An ordered monolayer of the phosphonic acid C11H26NO3P (R-PO(OH)2 → RPO3H* + H*, R = 11-aminoundecyl, H* on a surface anion) on adsorbate-free wurtzite-structure ZnO(101̄0) was studied in optB88-vdW on rev-vdW-DF2 geometries (remark: this kind of calculation missed its lab check; at one density or more, a proton has passed between the heads, so the equation gives their average form; at one density or more, protons moved, so the layer isn't quite the equation's product), where its SAM packing density with the lowest energy per adsorbate (2.39 vs 2.98 vs 3.98) equals 2.98 molecules/nm².
An ordered monolayer of the sulfonic acid C10H5F17O3S (R-SO3H → RSO3* + H*, R = 1H,1H,2H,2H-perfluorodecyl, H* on a surface anion) on bare rutile TiO₂(110) was studied in rev-vdW-DF2 (remark: this kind of calculation missed its lab check; sensitive to the slab's thickness), where its SAM packing density with the lowest energy per adsorbate (2.09 vs 2.61 vs 3.49) equals 2.09 molecules/nm².
Within rev-vdW-DF2, an ordered monolayer of the phosphonic acid C12H27O3P (R-PO(OH)2 → RPO3H* + H*, R = dodecyl, H* on a surface anion) on clean (001) surface of monoclinic ZrO₂ (remark: this kind of calculation missed its lab check; at one density or more, includes a rearrangement of the surface; at one density or more, protons moved, so the layer isn't quite the equation's product) is found to have a packing density with the lower energy per molecule (2.48 vs. 3.73) of 2.48 molecules/nm².